Simulation summary

When an O atom (bonded to 2 Ga and 1 Zn; 3.17 Å from the defect) at an O vacancy (charge 0; the missing O was bonded to 1 In, 1 Ga and 2 Zn; nearest metals Ga at 1.7 Å, Zn at 1.7 Å, In at 2.6 Å, Zn at 2.8 Å and Ga at 3.7 Å) in amorphous InGaZnO4 quenched at 3 K/ps is calculated with r2SCAN (remark: such values missed their lab check; a learned potential made the glass), the electric quadrupole coupling constant C_Q of the O-17 nucleus is 4.76 MHz and the asymmetry parameter of the nuclear quadrupole interaction is 0.41.